According to rev-vdW-DF2, Al(hfac)I adsorbed on Al-terminated θ-CuAl2(001) (hfac: hexafluoroacetylacetonate) has a minimum adsorbate–surface O–Al distance of 1.87 angstrom, a minimum adsorbate–surface C–Al distance of 2.11 angstrom, an internal Al-I bond length of the adsorbate of 2.49 angstrom, an internal Al-O bond length of the adsorbate of 1.85 angstrom, a max. Al-C bond length (adsorbate) of 2.46 angstrom and an internal O-C bond length of the adsorbate of 1.53 angstrom. At the rev-vdW-DF2 level, CF$_{3}$COOH adsorbed on the clean NiAl(110) surface (undissociated, 1.08 molecules/nm²) shows a shortest O-Al bond length between adsorbate and surface of 1.82 angstrom.